crystal	symmetry	system	method	remark	result
monoclinic HfO2	P21/c	Mg on Hf's site next to N on O's site, charge +2, spin 1/2, on the O site with 3 Hf at a mean 2.08 Å, about C1 symmetry, nucleus: Hf with 7 O at 2.04 to 2.25 Å, 3.06 Å from the atom with the most spin	DD-PBE0 on HSE06 geometries	-	spin-up minus spin-down electron count in the atom's Voronoi cell 0.012 electrons
silicon-I	-	nearest-neighbor Al_Si–Fe_i pair, charge 0, spin 3/2, about Cs symmetry, nucleus: Si with 3 Si at 2.34 to 2.35 Å, 1 Al at 2.47 Å and 1 Fe at 2.76 Å, 2.76 Å from the atom with the most spin, mean of 2 alike	r²SCAN on HSE06 geometries	-	spin-up minus spin-down electron count in the atom's Voronoi cell 0.000 electrons
β-silicon nitride	-	Fe_i defect, charge +2, spin 2, about Ci symmetry, nucleus: Fe with 6 N at 2.38 Å, part of the defect and with the most spin	r²SCAN on HSE06 geometries	-	spin-up minus spin-down electron count in the atom's Voronoi cell 3.646 electrons
4H-silicon carbide	-	nearest-neighbor Al_Si–O_i pair, 4H polytype, charge 0, spin 1/2, on the quasi-cubic site of Si, about Cs symmetry, nucleus: Si with 4 C at 1.87 to 1.89 Å, 4.48 Å from the atom with the most spin, mean of 2 alike	r²SCAN on HSE06 geometries	-	spin-up minus spin-down electron count in the atom's Voronoi cell 0.008 electrons
sinoite (disilicon dinitride oxide)	-	Ge_Si defect, charge -1, spin 1/2, about C1 symmetry, nucleus: Si with 1 O at 1.63 Å and 3 N at 1.69 to 1.74 Å, 3.1 Å from the atom with the most spin	DD-PBE0 on HSE06 geometries	this charge is never the stable one	spin-up minus spin-down electron count in the atom's Voronoi cell 0.007 electrons
α-quartz silica	-	nearest-neighbor F_O–F_O pair, charge -1, spin 1/2, about C1 symmetry, nucleus: Si with 4 O at 1.58 to 1.63 Å, 3.14 Å from the atom with the most spin	r²SCAN on HSE06 geometries	this charge is never the stable one	spin-up minus spin-down electron count in the atom's Voronoi cell 0.009 electrons
hexagonal lanthanum oxide	-	V_La defect, charge -2, spin 1/2, about Cs symmetry, nucleus: La with 8 O at 2.34 to 2.88 Å, 2.75 Å from the atom with the most spin	HSE06 hybrid DFT	this charge is never the stable one; the state is in doubt	spin-up minus spin-down electron count in the atom's Voronoi cell -0.008 electrons; site-projected net spin of p character (PAW sphere) -0.001 electrons; d-orbital spin population in the atom's PAW sphere -0.004 electrons; atomic f spin population ρf (PAW sphere) -0.001 electrons
bixbyite indium oxide	Ia-3	Mn_In defect, charge +1, spin 3/2, on the In site with 6 O at a mean 2.18 Å, about S6 symmetry, nucleus: Mn with 6 O at 1.96 Å, part of the defect and with the most spin	r²SCAN on HSE06 geometries	-	spin-up minus spin-down electron count in the atom's Voronoi cell 2.982 electrons